First-principles data

rev-vdW-DF2 predicts that PbGe2SnTe5 (P3m1, trigonal) (remark: doubtful) has a density of states within about 0.2 eV of the Fermi energy of 0.502 states/eV per atom.

PBE gives TaVP (Pnma) a maximum site-projected spin moment of 0.000 μ_B.

WC gives AuAg7 (Pmm2, orthorhombic) a density of states within about 0.2 eV of the Fermi energy of 0.263 states/eV per atom.

PBEsol gives V2RuCoSi2 (R-3m) (-1% biaxial strain in the (0001) plane) a strain along the (0001) plane normal of 1.182 %.

rVV10 gives AlCl3 (aluminum trichloride) (R-3, rhombohedral) (remark: doubtful) a hole effective mass mh* harmonically averaged over directions of 2.133 m0.

PBEsol gives B27 titanium monosilicide a cell volume per atom of 14.6 A^3/atom.

PBE predicts that Hf2ZrTiN4 (Pmm2, orthorhombic) has a cell volume per atom of 11.4 A^3/atom.

PET-MAD-S 1.6 (machine-learned potential) gives CsLaMoO5 (P4/nmm, tetragonal) a B0 of 37 GPa.

PBE gives BaSrHfSnO6 (P42/m, tetragonal) (remark: doubtful) a hole effective mass mh* harmonically averaged over directions of 2.081 m0.

LDA gives SnHf3O8 (P3m1) (-0.8% biaxial strain in the (0001) plane) a cell volume per atom of 28.9 A^3/atom.

BLYP gives RuNbN2 (P3m1) (at 3 GPa) a density of states within about 0.2 eV of the Fermi energy of 0.401 states/eV per atom and an average Fermi velocity of 5.229 10⁵ m/s.

PBE gives CsCl-type ZrCu ((001)-plane biaxial strain: -1.5%) a density of states within about 0.2 eV of the Fermi energy of 1.391 states/eV per atom and an average Fermi velocity of 2.942 10⁵ m/s.

GW (G₀W₀@PBE) gives LiOH (anhydrous lithium hydroxide) (P4/nmm, tetragonal) ((001)-plane biaxial strain: -1%) a calculated smallest valence-to-conduction band gap at the same k-point of 7.541 eV.

PET-OMat-S (machine-learned potential) predicts that CsRbSnBr6 (F-43m) has a ΔHf of -1.38 eV atom⁻¹.

PBEsol predicts that TlSbO3 (R-3, rhombohedral) (in the unit cell of KSbO3) has a calculated smallest valence-to-conduction band gap at the same k-point of 1.736 eV.

EAM (force field) predicts that CoNi (Imma, orthorhombic) has a cell volume per atom of 11.8 A^3/atom.

PBE gives ZrTiSi4 (F222) (-1.2% uniaxial strain along [100]) a cell volume per atom of 15.4 A^3/atom.

MACE-MPA-0 (machine-learned potential) gives ZrMoN2 (P-6m2, hexagonal) (+1.5% equibiaxial strain in (0001), other strain components zero) an energy relative to the unstrained structure of 10.06 meV/atom and an average in-plane normal stress (+ tensile, − compressive) of 9.123 GPa.

PBE predicts that HgO (mercury oxide) (R3m, rhombohedral) has an elastic-constant Debye temperature TD of 93.80 K.

LDA gives ZrSi4C3Ge2 (R3m, rhombohedral) (at a pressure of 3 GPa) a cell volume per atom of 13.4 A^3/atom.

B3LYP gives BaSrZrTiO6 (F-43m) (+2% biaxial strain in the (001) plane) a calculated band gap of 4.08 eV.

GW (G₀W₀@PBE) gives B20 osmium monosilicide a calculated smallest valence-to-conduction band gap at the same k-point of 0.896 eV. In experiments on it, the band gap is 0.34 eV (cubic).

Buckingham (force field) gives titania-II (Pbcn, orthorhombic) (uniaxial [001] strain of +0.5%) an energy relative to the unstrained structure of 0.216 meV/atom and a uniaxial tensile stress (negative in compression) of 1.380 GPa.

PBEsol gives HfZrTiN3 (P3m1, trigonal) ((0001)-plane biaxial strain: +0.75%) an a-axis lattice constant of 3.160 Å, a lattice constant c of 7.588 Å, a volumetric mass density of 9.097 g/cm³, an average nearest-neighbor distance ⟨dNN⟩ of 2.197 Å, a minimum first-shell distance around Ti of 2.149 Å and a largest Ti–ligand distance in the first coordination shell of 2.194 Å.